DFT results

Q: What does the study of a defect (r²SCAN, against HSE06's band edges, with one trapped carrier's self-interaction removed) give for Be on B's site in SbB3O6 [C2]?
A: The defect's formation energy in mid-gap, under the growth that favours it is 0.32 eV.

Q: What does the study of a defect (r²SCAN+rVV10, against HSE06's band edges, with one trapped carrier's self-interaction removed) give for the $\mathrm{Na_{Hg}}$ defect in Hg$_{3}$Te$_{2}$IBr [C2/m]?
A: The defect's formation energy in mid-gap, under the growth that favours it is 1.12 eV.

Q: What does the study of a defect (r²SCAN+rVV10, against HSE06's band edges, with one trapped carrier's self-interaction removed) give for the $\mathrm{K_{Ba}}$ defect in Ba$_{2}$SiSe$_{4}$ [P2$_{1}$/m]?
A: The defect's formation energy in mid-gap, under the growth that favours it is -0.60 eV.

Task: estimate the the study of a defect (r²SCAN, against HSE06's band edges) result for interstitial H in Cu2RhIrO4 [R-3m].
Answer: defect's formation energy in mid-gap, under the growth that favours it 1.63 eV and formation energy of interstitial H⁺ at the valence-band top 1.02 eV

Task: estimate the the study of a defect (r²SCAN, against HSE06's band edges) result for interstitial H in BaCaYAlPo5 [Cmc21].
Answer: defect's formation energy in mid-gap, under the growth that favours it 1.50 eV

Q: What does the study of a defect (r²SCAN, against HSE06's band edges) give for the $\mathrm{N_{O}}$ defect in indium aluminum oxide (InAlO$_{3}$) [R3c]?
A: The defect's formation energy in mid-gap, under the growth that favours it is 3.07 eV.

Q: What does the study of a defect (r²SCAN+rVV10, against HSE06's band edges) give for the $\mathrm{H_{i}}$ defect in TaS$_{2}$Cl$_{2}$ [C2/m]?
A: The defect's formation energy in mid-gap, under the growth that favours it is 1.40 eV and the formation energy of interstitial H⁺ at the valence-band top is 1.64 eV.

Task: estimate the the study of a defect (r²SCAN, against HSE06's band edges) result for interstitial H in SnS [P213].
Answer: defect's formation energy in mid-gap, under the growth that favours it 1.47 eV

Task: estimate the the study of a defect (r²SCAN+rVV10, against HSE06's band edges) result for the $\mathrm{H_{i}}$ defect in cesium iridium bromide (Cs$_{3}$Ir$_{2}$Br$_{9}$) [P-3m1].
Answer: defect's formation energy in mid-gap, under the growth that favours it 0.98 eV

Task: estimate the the study of a defect (r²SCAN+rVV10, against HSE06's band edges) result for the $\mathrm{H_{i}}$ defect in vacancy-ordered double perovskite rubidium hexabromotellurate.
Answer: defect's formation energy in mid-gap, under the growth that favours it 1.59 eV and formation energy of interstitial H⁺ at the valence-band top 0.37 eV

Q: What does the study of a defect (r²SCAN, against HSE06's band edges, with one trapped carrier's self-interaction removed) give for Ag vacancy in chalcopyrite AgAlS2 [I-42d]?
A: The defect's formation energy in mid-gap, under the growth that favours it is -0.10 eV.

Task: estimate the the study of a defect (r²SCAN, against HSE06's band edges) result for the $\mathrm{N_{O}}$ defect in rubidium diuranate (Rb$_{2}$U$_{2}$O$_{7}$) [P2$_{1}$/c].
Answer: defect's formation energy in mid-gap, under the growth that favours it 3.89 eV

Task: estimate the the study of a defect (r²SCAN+rVV10, against HSE06's band edges) result for the $\mathrm{H_{i}}$ defect in vanadyl arsenate (VO(AsO$_{4}$)) [P4/n].
Answer: defect's formation energy in mid-gap, under the growth that favours it -0.51 eV and formation energy of interstitial H⁺ at the valence-band top, from H2 gas -2.76 eV

Q: What does the study of a defect (r²SCAN+rVV10, against HSE06's band edges) give for the $\mathrm{H_{i}}$ defect in cubic lithium bismuthide?
A: The defect's formation energy in mid-gap, under the growth that favours it is 1.31 eV.

Task: estimate the the study of a defect (r²SCAN+rVV10, against HSE06's band edges) result for the $\mathrm{H_{i}}$ defect in rubidium praseodymium selenide (RbPrSe$_{2}$) [R-3m].
Answer: defect's formation energy in mid-gap, under the growth that favours it 1.67 eV

Task: estimate the the study of a defect (r²SCAN+rVV10, against HSE06's band edges) result for the $\mathrm{P_{S}}$ defect in sodium yttrium sulfide (NaYS$_{2}$) [R-3m].
Answer: defect's formation energy in mid-gap, under the growth that favours it 1.24 eV, peak energy of the acceptor's emission 1.45 eV and defect's classical barrier to capture 1.07 eV